Task: estimate the r²SCAN result for Ca3Au4 [R-3].
Answer: bulk modulus 58 GPa

Q: What does r²SCAN give for the Li-Tb-Sn compound LiTb5Sn3 [No. 193]?
A: The bulk modulus is 62 GPa.

Q: What does r²SCAN give for scandium telluride (Sc8Te) [No. 189]?
A: The bulk modulus is 60 GPa.

Q: What does r²SCAN give for iridium zinc germanide (IrZnGe2) [No. 63]?
A: The bulk modulus is 143 GPa.